When a free-standing Hf0.5Zr0.5O2 slab (parent phase: tetragonal P42/nmc, orientation: (001), cation layers: 8) (hkl for a 3.6 × 3.6 × 5.2 Å cell, Hf/Zr planes alternating, 2 × (O → 2 F) per face per 26 Å²) is calculated with r2SCAN+rVV10 (remark: not checked against measurements; it may have no barrier to the lower form; only metastable), the average nearest-neighbour bond length in cation plane 1 starting from the higher-vacuum-level face is 2.084 Å, the average nearest-neighbour bond length in cation plane 2 starting from the higher-vacuum-level face is 2.154 Å, the average nearest-neighbour bond length in cation plane 3 starting from the higher-vacuum-level face is 2.161 Å, the average nearest-neighbour bond length in cation plane 4 starting from the higher-vacuum-level face is 2.160 Å, the average nearest-neighbour bond length in cation plane 5 starting from the higher-vacuum-level face is 2.160 Å and the average nearest-neighbour bond length in cation plane 6 starting from the higher-vacuum-level face is 2.161 Å. We ran r2SCAN+rVV10 on an unsupported (010) nanosheet comprising 6 cationic layers of orthorhombic Pbcn-HfO2 (indexed with a = 4.9 Å, b = 5.7 Å, c = 5.2 Å, coverage of 1 H2O per 25 Å² on each surface) (remark: not checked against measurements; it may have no barrier to the lower form; only metastable) and found that its average bond distance in metal layer 1 counting inward from the surface (mean of top and bottom) is 2.058 Å, its average bond distance in metal layer 2 counting inward from the surface (mean of top and bottom) is 2.081 Å and its average bond distance in metal layer 3 counting inward from the surface (mean of top and bottom) is 2.081 Å. We ran r2SCAN+rVV10 on an unsupported (010) nanosheet comprising 6 cationic layers of orthorhombic Pbcn-ZrO2 (indexed with a = 5.0 Å, b = 5.6 Å, c = 5.2 Å, coverage of 1 H2O per 26 Å² on each surface) (remark: not checked against measurements; the Pbcn crystal isn't quite a minimum; it may have no barrier to the lower form; only metastable) and found that its average bond distance in metal layer 1 counting inward from the surface (mean of top and bottom) is 2.054 Å, its average bond distance in metal layer 2 counting inward from the surface (mean of top and bottom) is 2.095 Å and its average bond distance in metal layer 3 counting inward from the surface (mean of top and bottom) is 2.096 Å. When a free-standing β-Ga2O3 (100) slab (C2/m phase) with 6 cation layers (2×1 slab with H2O adsorbed on both sides, 5 per 35 Å² on each, indexed to a 12.2 × 3.0 × 5.8 Å cell) is calculated with r2SCAN+rVV10 (remark: not checked against measurements; some molecules are loosely bound and turn easily; sensitive to the arrangement of H), the average nearest-neighbour bond length in cation plane 1 starting from the higher-vacuum-level face is 1.927 Å, the average nearest-neighbour bond length in cation plane 2 starting from the higher-vacuum-level face is 1.931 Å, the average nearest-neighbour bond length in cation plane 3 starting from the higher-vacuum-level face is 1.929 Å, the average nearest-neighbour bond length in cation plane 4 starting from the higher-vacuum-level face is 1.929 Å, the average nearest-neighbour bond length in cation plane 5 starting from the higher-vacuum-level face is 1.931 Å and the average nearest-neighbour bond length in cation plane 6 starting from the higher-vacuum-level face is 1.927 Å.